According to PBEsol, WRuNi2 (P4/mmm) has an electronic density of states near the Fermi level (within about 0.2 eV) of 0.702 states/eV per atom, a Hill shear modulus of 138.3 GPa, a VRH-averaged elastic modulus E of 358.6 GPa, a free-carrier plasma energy averaged over all directions of 4.255 eV, a ħω_p,ab of 4.218 eV and a free-carrier plasma energy in the c direction of 4.329 eV.
According to HSE06, Ni2GeS4 (I-42m) (remark: doubtful: a missing or small moment may come from starting with too little spin, or none) has an electronic density of states near the Fermi level (within about 0.2 eV) of 0.611 states/eV per atom.